r2SCAN+rVV10 run on BaCa2MgSe4 in Cmcm finished: bulk modulus = 46 GPa